Simulation summary

orthorhombic ScZrCo2In in #65
functional: LDA
formation energy from the elements: -0.42 eV/atom